Relaxed structures from a DFT study of Se on O's site in In2O3 (Ia-3)

They can include metastable forms and reference structures, such as a clean host or a free molecule. Learned potentials proposed many of the starting structures, and made any amorphous part.

A periodic cell (In64O95Se), relaxed in HSE06:
160
Lattice="0 -10.157 -10.157 0 -10.157 10.157 -10.157 0 10.157" pbc="T T T"
In -2.168 -10.168 -7.611
In -0.007 -7.597 -7.294
O -0.989 -11.598 -6.433
O -1.443 -8.793 -6.082
In -0.059 -10.145 -5.154
In -2.56 -12.354 -5.074
O -1.435 -13.9 -4.114
O -3.657 -8.803 -4.117
O -4.121 -11.573 -3.737
O -1.376 -11.111 -3.684
O -0.983 -6.468 -3.744
In -0.046 -12.702 -2.902
In -2.162 -5.085 -2.553
In -2.208 -15.248 -2.542
In -2.896 -10.151 -2.545
In -5.081 -12.695 -2.196
In -0.051 -7.559 -2.176
O -3.743 -14.268 -1.429
O -6.419 -11.135 -1.417
O -1.37 -9.17 -1.427
O -0.989 -13.83 -1.35
O -4.117 -8.74 -1.348
O -0.946 -3.665 -1.343
O -1.405 -16.568 -0.978
O -3.657 -11.503 -0.977
O -1.432 -6.408 -0.95
In -0.001 -15.234 -0.014
In -2.543 -13.04 -0.007
In -7.609 -12.356 0.003
In -10.14 -10.158 -0.003
In -5.08 -10.162 -0.004
In -0.035 -10.155 0.008
In -2.552 -7.967 -0.001
In -5.086 -5.106 0.033
In -2.49 -2.907 0.034
O -3.655 -16.562 0.973
O -1.44 -11.5 0.986
O -6.498 -8.821 0.957
O -3.657 -6.434 0.985
O -1.389 -1.342 0.992
O -0.95 -18.889 1.331
O -4.108 -13.806 1.335
O -6.046 -11.581 1.349
O -1.337 -14.261 1.415
O -8.802 -11.131 1.426
O -3.736 -9.193 1.41
O -0.982 -8.734 1.353
O -6.428 -6.068 1.441
O -1.325 -4.121 1.439
O -4.091 -3.674 1.356
In -0.013 -12.689 2.195
In -5.072 -7.632 2.193
In -2.881 -15.22 2.53
In -7.268 -10.156 2.534
In -2.208 -10.149 2.547
In -2.881 -5.09 2.553
In -5.075 -12.694 2.886
In -0.003 -7.618 2.888
In -5.074 -2.554 2.903
O -6.426 -14.261 3.649
O -8.822 -9.165 3.629
O -4.104 -16.647 3.732
O -1.346 -16.195 3.654
O -9.187 -13.822 3.742
O -0.966 -11.565 3.733
O -3.748 -11.116 3.655
O -6.042 -8.749 3.7
O -4.108 -6.51 3.745
O -1.345 -6.056 3.667
O -6.424 -4.109 3.659
O -3.733 -0.973 3.653
O -3.651 -13.891 4.095
O -6.505 -11.507 4.126
O -1.428 -8.813 4.119
O -8.748 -6.397 4.086
O -3.662 -3.745 4.121
In -5.086 -15.257 5.05
In -7.61 -7.913 5.012
In -2.545 -17.418 5.075
In -0.003 -15.213 5.066
In -7.624 -13.039 5.085
In -2.514 -12.344 5.052
In -5.101 -10.166 5.099
In -2.552 -7.289 5.093
In -5.08 -5.084 5.09
In 0.001 -5.085 5.083
In -7.614 -2.878 5.081
O -6.503 -16.593 6.048
O -1.416 -13.877 6.047
O -8.838 -11.493 5.964
O -6.511 -6.386 6.043
O -3.681 -8.841 6.076
O -9.33 -8.633 6.332
O -6.032 -13.875 6.392
O -4.03 -11.624 6.394
O -6.506 -9.098 6.393
O -0.972 -6.504 6.422
O -6.048 -3.647 6.422
O -6.417 -19.351 6.503
O -3.737 -16.193 6.496
O -8.806 -14.249 6.505
O -1.315 -11.115 6.504
O -3.743 -6.076 6.51
O -8.816 -4.102 6.49
In -5.079 -17.776 7.27
In -5.103 -7.649 7.288
In -8.302 -10.03 7.463
In -7.271 -15.251 7.623
In -2.858 -10.167 7.641
In -7.275 -5.073 7.613
In -4.877 -12.912 7.862
In -10.145 -17.779 7.955
Se -6.337 -10.978 8.496
O -8.813 -16.211 8.729
O -1.308 -9.182 8.736
O -8.813 -6.029 8.738
O -6.045 -16.683 8.82
O -3.675 -14.348 8.777
O -9.317 -11.551 8.787
O -6.058 -6.514 8.812
O -9.173 -1.425 8.819
O -4.032 -8.703 8.854
O -8.72 -18.975 9.18
O -6.473 -13.958 9.2
O -3.537 -11.527 9.214
O -8.824 -8.76 9.178
O -6.501 -3.74 9.184
In -5.079 -5.078 10.149
In -7.614 -17.439 10.154
In -7.643 -12.399 10.185
In -2.497 -7.922 10.162
In -7.614 -7.289 10.153
In -10.139 -5.077 10.167
In -4.889 -10.133 10.338
O -8.745 -13.899 11.127
O -8.726 -3.735 11.136
O -6.474 -8.795 11.165
O -9.186 -16.645 11.487
O -6.014 -11.575 11.542
O -9.179 -6.508 11.503
O -8.812 -11.137 11.57
O -6.426 -6.032 11.57
O -3.676 -9.115 11.668
In -5.099 -7.576 12.372
In -10.136 -2.543 12.359
In -7.96 -15.229 12.693
In -7.27 -10.158 12.698
In -7.964 -5.082 12.7
O -8.817 -9.189 13.808
O -9.186 -13.8 13.882
O -6.049 -8.727 13.904
O -6.502 -11.496 14.275
O -8.737 -6.425 14.268
In -10.149 -10.152 15.241
In -5.08 -10.153 15.232
In -7.618 -7.969 15.237
O -8.726 -11.496 16.209
O -9.176 -8.733 16.575
In -10.149 -12.686 17.433
In -7.952 -10.16 17.776

A periodic cell (In64O95Se, charge +1, net moment 1 μB), relaxed in HSE06:
160
Lattice="0 -10.157 -10.157 0 -10.157 10.157 -10.157 0 10.157" pbc="T T T"
In -2.205 -10.172 -7.62
In -0.064 -7.661 -7.249
O -0.966 -11.579 -6.425
O -1.447 -8.83 -6.036
In -2.536 -12.364 -5.089
In 0 -10.164 -5.075
In -0.073 -5.083 -4.995
O -1.421 -13.895 -4.123
O -3.674 -8.826 -4.105
O -4.11 -11.595 -3.748
O -1.348 -11.133 -3.664
O -1.007 -6.528 -3.721
In -0.003 -12.691 -2.891
In -2.21 -15.22 -2.555
In -2.884 -10.165 -2.551
In -2.178 -5.093 -2.538
In -0.017 -17.78 -2.203
In -5.084 -12.701 -2.208
O -3.749 -14.263 -1.425
O -1.004 -13.797 -1.362
O -6.429 -11.124 -1.43
O -1.335 -9.193 -1.436
O -4.103 -8.732 -1.345
O -0.945 -3.659 -1.34
O -1.448 -16.581 -0.996
O -3.67 -11.498 -0.99
O -1.398 -6.417 -0.977
In -0.067 -15.227 -0.054
In -2.571 -13.034 -0.005
In -7.611 -12.349 -0.003
In -5.09 -10.153 -0.033
In -2.495 -7.977 -0.026
In -2.479 -2.842 -0.018
In -0.002 -0.001 0.005
O -1.441 -11.484 0.944
O -3.66 -16.579 0.976
O -6.462 -8.739 0.992
O -3.592 -6.454 0.958
O -1.396 -1.335 0.978
O -0.992 -18.907 1.346
O -4.129 -13.807 1.34
O -6.044 -11.542 1.338
O -0.95 -8.742 1.343
O -4.001 -3.619 1.301
O -1.37 -14.262 1.424
O -8.802 -11.116 1.421
O -3.681 -9.264 1.382
O -1.293 -4.106 1.417
Se -6.257 -5.698 1.923
In -0.063 -12.627 2.161
In -4.863 -7.822 2.315
In -2.908 -15.231 2.543
In -7.273 -10.157 2.545
In -2.826 -5.089 2.522
In -2.164 -10.165 2.552
In -5.038 -2.538 2.844
In -5.081 -12.687 2.885
O -4.13 -16.656 3.746
O -1.371 -16.196 3.665
O -6.411 -14.27 3.661
O -9.168 -13.813 3.738
O -0.983 -11.561 3.739
O -3.736 -11.114 3.66
O -8.808 -9.17 3.658
O -1.291 -6.047 3.651
O -6.408 -4.097 3.655
O -3.735 -0.986 3.655
O -6.031 -8.791 3.766
O -3.989 -6.554 3.777
O -3.659 -13.885 4.114
O -6.503 -11.512 4.107
O -1.403 -8.811 4.106
O -3.653 -3.761 4.079
O -8.866 -6.43 4.174
In -2.575 -17.441 5.08
In -10.136 -15.233 5.072
In -5.083 -15.231 5.093
In -7.616 -13.044 5.079
In -2.548 -12.345 5.081
In -5.084 -10.181 5.11
In -7.624 -7.957 5.075
In -2.486 -7.286 5.115
In -5.038 -5.101 5.082
In -7.63 -2.86 5.112
In -5.084 -0.017 5.079
O -8.735 -11.499 6.047
O -6.493 -6.423 6.014
O -6.504 -16.582 6.093
O -1.445 -13.881 6.078
O -3.647 -8.819 6.062
O -6.053 -13.809 6.423
O -4.104 -11.575 6.423
O -9.187 -8.736 6.415
O -0.955 -6.487 6.424
O -6.053 -3.666 6.393
O -6.426 -19.35 6.503
O -3.75 -16.214 6.522
O -8.817 -14.263 6.512
O -1.344 -11.125 6.498
O -6.426 -9.181 6.506
O -3.734 -6.054 6.516
O -8.82 -4.101 6.503
In -5.088 -17.785 7.284
In -0.006 -12.681 7.285
In -5.075 -7.625 7.272
In -7.279 -15.221 7.631
In -7.964 -10.158 7.615
In -2.878 -10.148 7.624
In -7.27 -5.085 7.605
In -5.094 -12.656 7.947
In -10.143 -7.622 7.959
O -8.819 -16.211 8.743
O -3.684 -14.201 8.657
O -6.427 -11.117 8.741
O -1.34 -9.182 8.742
O -8.805 -6.052 8.722
O -9.182 -11.585 8.811
O -4.11 -8.731 8.822
O -6.051 -6.498 8.797
O -9.186 -1.414 8.818
O -6.049 -16.653 8.88
O -8.743 -18.982 9.183
O -6.475 -13.88 9.173
O -3.651 -11.485 9.183
O -8.73 -8.813 9.179
O -6.502 -3.73 9.165
In -4.902 -15.193 10.009
In -7.669 -17.466 10.13
In -10.144 -10.153 10.142
In -5.084 -5.081 10.15
In -7.618 -12.362 10.158
In -5.08 -10.154 10.159
In -2.552 -7.962 10.161
In -7.608 -7.278 10.151
In -10.127 -5.077 10.157
O -8.86 -13.852 11.098
O -6.502 -8.82 11.133
O -8.705 -3.73 11.132
O -9.285 -16.691 11.469
O -6.052 -11.592 11.496
O -9.165 -6.502 11.494
O -8.812 -11.12 11.572
O -3.743 -9.192 11.586
O -6.413 -6.055 11.568
In -5.084 -7.622 12.355
In -10.132 -2.54 12.359
In -7.272 -10.164 12.698
In -7.942 -5.081 12.695
In -8.478 -15.174 12.765
In -10.131 -7.616 13.035
O -8.805 -9.193 13.822
O -6.046 -8.753 13.897
O -9.299 -13.72 13.964
O -6.498 -11.533 14.258
O -8.704 -6.423 14.265
In -10.155 -10.147 15.242
In -7.609 -7.963 15.241
O -8.743 -11.491 16.215
O -9.187 -8.732 16.585
In -7.968 -10.158 17.771

A periodic cell (In64O95Se, charge +2), relaxed in HSE06:
160
Lattice="0 -10.157 -10.157 0 -10.157 10.157 -10.157 0 10.157" pbc="T T T"
In -2.211 -10.153 -7.658
In -0.027 -7.601 -7.28
O -0.959 -11.583 -6.432
O -1.455 -8.79 -6.098
In -0.008 -10.047 -5.167
In -2.617 -12.307 -5.138
In -0.001 -5.073 -5.044
O -1.506 -13.942 -4.142
O -3.658 -8.814 -4.106
O -1.371 -11.054 -3.81
O -4.106 -11.568 -3.727
O -0.98 -6.516 -3.732
In -2.228 -15.28 -2.572
In -2.881 -10.153 -2.543
In -2.196 -5.082 -2.532
In -5.062 -12.695 -2.187
In -0.023 -7.637 -2.202
O -3.623 -14.243 -1.391
O -6.417 -11.137 -1.423
O -1.351 -9.197 -1.403
O -4.114 -8.74 -1.347
O -0.968 -3.666 -1.326
O -0.833 -13.635 -1.089
O -1.422 -16.495 -0.976
O -3.647 -11.496 -0.961
O -1.423 -6.435 -0.973
In -7.608 -12.359 -0.004
In -5.085 -10.154 -0.003
In -2.573 -7.954 -0.01
In -5.052 -5.111 -0.003
In -0.005 -5.098 -0.003
In -2.554 -2.883 -0.002
In -2.612 -12.988 0.132
In -0.061 -10.065 0.143
O -1.437 -1.335 0.948
O -3.644 -16.575 0.971
O -6.498 -8.821 0.966
O -3.653 -6.423 0.973
O -1.456 -11.481 1.087
O -0.984 -18.878 1.323
O -6.04 -11.587 1.336
O -4.117 -3.66 1.346
O -4.13 -13.839 1.368
O -8.816 -11.133 1.419
O -3.742 -9.187 1.429
O -1.018 -8.688 1.379
O -6.413 -6.058 1.433
O -1.344 -4.109 1.421
O -1.348 -14.259 1.474
In -5.077 -7.621 2.194
In -0.002 -2.542 2.171
In -0.001 -12.701 2.283
In -7.271 -10.16 2.519
In -2.882 -5.078 2.53
In -2.892 -15.245 2.574
In -2.228 -10.135 2.604
In -5.07 -12.693 2.885
In -5.069 -2.55 2.908
O -6.403 -14.292 3.628
O -8.804 -9.144 3.619
O -1.345 -6.074 3.638
O -3.754 -0.944 3.635
O -4.114 -16.664 3.738
O -1.342 -16.197 3.675
O -9.197 -13.808 3.728
O -3.733 -11.141 3.679
O -6.044 -8.741 3.727
O -4.105 -6.494 3.732
O -6.414 -4.099 3.679
O -0.974 -11.575 3.793
O -3.667 -13.892 4.129
O -6.476 -11.499 4.084
O -1.412 -8.815 4.127
O -8.75 -6.414 4.126
O -3.657 -3.735 4.102
In -7.534 -13.072 5.005
In -7.589 -7.927 5.035
In -5.09 -20.299 5.086
In -2.552 -17.424 5.085
In -5.077 -15.253 5.087
In -2.543 -12.365 5.115
In -5.055 -10.153 5.061
In -0.005 -10.16 5.116
In -2.55 -7.286 5.059
In -5.082 -5.075 5.076
In -7.613 -2.875 5.119
O -8.626 -11.401 5.95
O -3.646 -8.813 6.047
O -6.494 -6.413 6.044
O -6.513 -16.576 6.054
O -1.421 -13.897 6.075
O -8.793 -14.319 6.354
O -6.064 -13.824 6.432
O -4.134 -11.573 6.438
O -9.164 -8.707 6.397
O -0.975 -6.497 6.418
O -6.029 -3.661 6.438
O -6.425 -19.341 6.504
O -3.742 -16.209 6.508
O -1.355 -11.134 6.541
O -6.371 -9.151 6.468
O -3.744 -6.054 6.486
O -8.807 -4.11 6.547
In -10.15 -12.678 6.571
In -5.085 -17.776 7.274
In -5.061 -7.602 7.262
In -7.88 -10.057 7.521
In -7.289 -15.237 7.62
In -2.893 -10.153 7.626
In -7.268 -5.088 7.628
In -10.144 -17.755 7.965
In -5.093 -12.711 7.962
O -3.727 -14.261 8.735
O -1.358 -9.137 8.734
O -8.804 -6.124 8.734
O -6.06 -16.662 8.81
O -8.831 -16.159 8.763
O -6.619 -11.187 8.768
O -4.13 -8.739 8.806
O -6.039 -6.508 8.807
O -9.184 -1.409 8.83
Se -9.731 -12.343 8.956
O -8.74 -18.95 9.182
O -6.455 -13.927 9.21
O -3.736 -11.498 9.191
O -8.755 -8.953 9.161
O -6.454 -3.746 9.193
In -5.108 -10.136 10.147
In -2.549 -7.95 10.147
In -7.618 -7.301 10.144
In -10.155 -20.3 10.153
In -7.599 -17.435 10.158
In -5.062 -5.099 10.153
In -10.152 -15.314 10.292
In -7.452 -12.496 10.371
O -6.525 -8.829 11.119
O -8.729 -3.753 11.109
O -8.712 -13.952 11.261
O -9.157 -16.707 11.526
O -5.993 -11.556 11.542
O -9.182 -6.532 11.477
O -8.791 -11.147 11.576
O -3.755 -9.175 11.559
O -6.415 -6.072 11.559
In -5.081 -7.619 12.351
In -7.276 -10.149 12.726
In -7.95 -5.088 12.657
In -7.932 -15.273 12.767
In -10.14 -7.632 13.045
O -8.824 -9.202 13.824
O -6.055 -8.732 13.889
O -9.178 -13.809 13.96
O -8.705 -6.446 14.217
O -6.497 -11.502 14.278
In -7.614 -7.97 15.242
In -10.138 -5.176 15.166
O -8.737 -11.495 16.234
O -9.185 -8.718 16.583
In -10.156 -12.697 17.459
In -7.959 -10.154 17.786

A periodic cell (In64O95Se, charge +3, net moment 1 μB), relaxed in HSE06:
160
Lattice="0 -10.157 -10.157 0 -10.157 10.157 -10.157 0 10.157" pbc="T T T"
In -2.211 -10.172 -7.612
O -0.978 -11.587 -6.419
O -1.448 -8.844 -6.032
In -2.553 -12.352 -5.075
In -0.008 -10.174 -5.071
O -3.673 -8.82 -4.108
O -1.42 -13.885 -4.037
O -0.996 -6.506 -3.787
O -4.107 -11.579 -3.727
O -1.36 -11.109 -3.675
In -2.209 -15.253 -2.555
In -2.201 -5.076 -2.551
In -2.9 -10.144 -2.54
In -0.011 -17.817 -2.213
In -5.082 -12.686 -2.191
In -0.01 -7.601 -2.206
O -3.639 -14.249 -1.373
O -6.427 -11.126 -1.42
O -1.358 -9.18 -1.431
O -0.971 -3.655 -1.372
O -0.875 -13.655 -1.278
O -4.118 -8.73 -1.342
O -1.504 -16.629 -0.969
O -3.676 -11.489 -0.964
O -1.416 -6.415 -0.992
In -7.613 -12.353 -0.006
In -0.028 -10.152 -0.025
In -10.15 -10.149 -0.001
In -5.092 -10.142 -0.005
In -2.538 -7.952 -0.013
In -5.045 -5.07 0.01
In -2.521 -2.87 -0.004
In -2.656 -12.986 0.094
In -0.683 -15.961 0.787
O -3.585 -16.568 0.991
O -1.443 -11.501 0.99
O -6.487 -8.8 0.982
O -3.647 -6.418 0.979
O -1.422 -1.297 0.976
O -0.97 -18.761 1.319
O -6.053 -11.566 1.341
O -0.958 -8.757 1.338
O -4.185 -13.823 1.377
O -8.818 -11.109 1.417
O -3.729 -9.179 1.412
O -6.423 -6.043 1.423
O -1.334 -4.087 1.405
O -4.091 -3.651 1.351
O -1.479 -14.208 1.549
In -5.041 -7.629 2.206
In -0.11 -12.652 2.26
In -7.261 -10.163 2.533
In -2.859 -5.071 2.541
In -2.217 -10.116 2.561
In -3.052 -15.211 2.657
In -7.829 -5.299 2.758
In -5.122 -12.673 2.907
In -5.056 -2.542 2.877
In -10.123 -7.756 3.021
O -1.319 -16.222 3.509
O -6.433 -14.278 3.674
O -9.194 -13.822 3.735
O -3.735 -11.128 3.656
O -8.785 -9.242 3.705
O -6.048 -8.731 3.734
O -4.095 -6.494 3.74
O -1.333 -6.045 3.673
O -6.393 -4.125 3.7
O -3.744 -0.973 3.66
O -4.141 -16.683 3.772
O -0.994 -11.568 3.771
O -6.499 -11.494 4.116
O -1.411 -8.804 4.107
O -3.637 -3.737 4.116
O -3.719 -13.873 4.169
O -8.759 -6.489 4.224
In -0.039 -15.241 5.042
In -2.567 -17.45 5.088
In -5.115 -15.242 5.12
In -7.617 -13.044 5.059
In -2.561 -12.341 5.1
In -5.069 -10.152 5.075
In -0.002 -10.151 5.085
In -7.582 -8.004 5.13
In -2.534 -7.278 5.073
In -5.035 -5.074 5.108
In -7.587 -2.883 5.077
In -5.087 -0.01 5.083
O -1.414 -13.9 6.004
O -8.705 -11.475 6.012
O -6.48 -6.42 6.045
O -6.509 -16.595 6.055
O -3.651 -8.811 6.05
O -4.113 -11.575 6.421
O -9.2 -8.732 6.427
O -8.808 -4.114 6.398
O -6.035 -3.659 6.435
O -6.431 -19.352 6.495
O -3.744 -16.207 6.504
O -8.813 -14.255 6.485
O -6.061 -13.807 6.458
O -1.341 -11.136 6.502
O -6.405 -9.188 6.508
O -0.971 -6.491 6.458
O -3.728 -6.058 6.515
In -10.128 -12.609 7.146
In -5.086 -17.783 7.276
In -5.077 -7.616 7.268
In -7.242 -15.235 7.589
In -2.885 -10.174 7.601
In -7.966 -10.106 7.603
In -7.272 -5.078 7.599
In -5.05 -12.699 7.961
O -8.756 -16.286 8.684
O -3.737 -14.255 8.733
O -6.398 -11.103 8.681
O -1.357 -9.197 8.737
O -8.809 -6.034 8.709
O -6.029 -16.627 8.821
O -9.202 -11.495 8.75
O -4.148 -8.772 8.796
O -6.037 -6.503 8.816
O -9.184 -1.418 8.799
O -8.744 -18.958 9.186
O -3.655 -11.499 9.192
O -8.747 -8.802 9.202
O -6.467 -3.74 9.179
O -6.527 -13.888 9.273
Se -9.479 -14.287 9.543
In -7.554 -12.228 10.049
In -7.568 -17.454 10.137
In -2.643 -8.07 10.122
In -10.148 -5.065 10.142
In -5.085 -10.169 10.158
In -7.62 -7.272 10.154
In -5.079 -5.1 10.153
O -6.523 -8.844 11.126
O -8.723 -3.728 11.124
O -6.053 -11.583 11.486
O -8.811 -11.344 11.539
O -9.182 -6.488 11.489
O -3.756 -9.203 11.591
O -6.399 -6.073 11.585
O -9.089 -16.744 11.651
In -5.103 -7.641 12.365
In -10.146 -2.533 12.352
In -7.28 -10.193 12.694
In -7.962 -5.084 12.691
In -10.146 -7.617 13.026
O -9.142 -13.921 13.643
O -8.825 -9.232 13.771
O -6.061 -8.762 13.89
O -6.492 -11.528 14.242
O -8.735 -6.445 14.261
In -7.618 -7.981 15.222
In -10.146 -5.089 15.236
O -8.736 -11.518 16.176
O -9.186 -8.751 16.566
In -10.15 -12.7 17.412
In -7.961 -10.173 17.764

A periodic cell (In64O95Se, charge +5, net moment 1 μB), relaxed in HSE06:
160
Lattice="0 -10.157 -10.157 0 -10.157 10.157 -10.157 0 10.157" pbc="T T T"
In -2.23 -10.173 -7.584
O -0.978 -11.585 -6.407
O -1.437 -8.834 -6.047
In -2.552 -12.364 -5.065
In -0.013 -10.185 -5.056
O -3.68 -8.83 -4.102
O -1.405 -13.898 -4.036
O -1.006 -6.51 -3.829
O -4.101 -11.58 -3.721
O -1.35 -11.131 -3.655
In -2.211 -15.299 -2.573
In -2.213 -5.07 -2.554
In -2.899 -10.144 -2.539
In -0.126 -17.892 -2.251
In -5.081 -12.679 -2.193
In -0.009 -7.606 -2.216
O -3.577 -14.244 -1.355
O -0.678 -13.957 -1.385
O -6.434 -11.109 -1.422
O -1.356 -9.183 -1.435
O -0.986 -3.641 -1.373
O -4.13 -8.712 -1.339
O -1.466 -16.678 -0.99
O -3.678 -11.488 -0.962
O -1.407 -6.409 -1.012
In -7.607 -12.344 -0.012
In -0.032 -10.173 -0.033
In -5.091 -10.137 -0.006
In -2.532 -7.944 -0.02
In -5.072 -5.07 0.02
In -2.526 -2.86 0.006
In -2.679 -12.975 0.122
O -3.406 -16.529 0.991
In -1.021 -16.268 1.028
O -1.44 -11.513 0.979
O -6.494 -8.814 0.994
O -3.661 -6.413 0.959
O -1.428 -1.244 0.993
O -0.956 -18.606 1.295
O -6.05 -11.57 1.335
O -0.95 -8.762 1.325
O -4.104 -3.65 1.346
O -1.392 -14.218 1.42
O -4.171 -13.824 1.399
O -8.822 -11.082 1.41
O -3.726 -9.174 1.403
O -6.426 -6.05 1.442
O -1.332 -4.065 1.396
In -5.029 -7.634 2.214
In -0.129 -12.659 2.29
In -7.249 -10.172 2.539
In -2.858 -5.066 2.53
In -2.22 -10.105 2.555
In -3.062 -15.143 2.697
In -7.841 -5.281 2.764
In -5.129 -12.655 2.913
In -5.055 -2.548 2.891
In -10.059 -7.776 3.058
O -1.294 -16.204 3.386
O -3.737 -11.123 3.649
O -6.421 -14.282 3.667
O -9.183 -13.817 3.728
O -8.77 -9.266 3.723
O -6.047 -8.727 3.736
O -4.09 -6.487 3.731
O -1.327 -6.044 3.651
O -6.4 -4.122 3.704
O -3.749 -0.973 3.67
O -4.114 -16.673 3.766
O -1.01 -11.562 3.769
O -6.501 -11.49 4.116
O -1.402 -8.803 4.094
O -3.635 -3.74 4.115
O -3.724 -13.852 4.191
O -8.759 -6.498 4.218
In -0.03 -15.23 5.049
In -7.611 -13.041 5.04
In -2.539 -7.284 5.043
In -2.581 -17.472 5.099
In -5.107 -15.246 5.113
In -2.556 -12.327 5.106
In -0.001 -10.154 5.073
In -5.067 -10.144 5.068
In -7.572 -8.01 5.144
In -5.037 -5.074 5.103
In -7.585 -2.88 5.093
In -5.093 -0.019 5.094
O -6.51 -16.59 6.048
O -1.419 -13.904 6.001
O -8.694 -11.481 6.023
O -3.645 -8.812 6.044
O -6.485 -6.418 6.047
O -6.029 -13.782 6.441
O -4.117 -11.576 6.412
O -9.204 -8.743 6.429
O -0.963 -6.507 6.431
O -8.809 -4.11 6.418
O -6.028 -3.662 6.441
O -6.442 -19.339 6.492
O -3.762 -16.217 6.517
O -8.779 -14.273 6.483
O -1.338 -11.133 6.497
O -6.407 -9.2 6.511
O -3.731 -6.069 6.504
In -10.105 -12.636 7.119
In -5.086 -7.619 7.249
In -5.107 -17.791 7.286
In -7.175 -15.194 7.536
In -2.908 -10.202 7.578
In -7.967 -10.13 7.603
In -7.263 -5.077 7.606
In -5.041 -12.687 7.957
O -3.78 -14.264 8.735
O -6.396 -11.116 8.678
O -1.388 -9.263 8.746
O -8.796 -6.059 8.706
O -6.17 -16.628 8.815
O -8.924 -15.895 8.759
O -9.211 -11.619 8.787
O -4.187 -8.804 8.769
O -6.008 -6.502 8.824
O -9.185 -1.362 8.802
O -8.799 -18.805 9.168
O -3.662 -11.505 9.199
O -8.739 -8.851 9.198
O -6.438 -3.735 9.186
O -6.625 -13.911 9.287
Se -9.521 -14.577 9.633
In -7.527 -12.208 10.068
In -2.693 -8.127 10.051
In -7.605 -7.29 10.144
In -10.139 -5.06 10.132
In -5.047 -5.099 10.146
In -10.144 -20.283 10.167
In -7.581 -17.46 10.223
In -5.095 -10.177 10.166
O -6.52 -8.85 11.136
O -8.718 -3.717 11.115
O -6.044 -11.579 11.498
O -8.812 -11.405 11.547
O -9.149 -6.484 11.476
O -9.126 -16.611 11.585
O -3.75 -9.183 11.587
O -6.331 -6.082 11.584
In -5.095 -7.653 12.39
In -10.144 -2.521 12.353
In -7.279 -10.202 12.708
In -7.94 -5.084 12.674
In -10.138 -7.616 13.007
O -9.153 -13.916 13.672
O -8.822 -9.236 13.765
O -6.055 -8.763 13.9
O -8.724 -6.444 14.245
O -6.492 -11.529 14.251
In -7.623 -7.98 15.21
In -10.138 -5.093 15.211
O -8.739 -11.514 16.18
O -9.195 -8.752 16.569
In -10.152 -12.688 17.418
In -7.962 -10.161 17.754
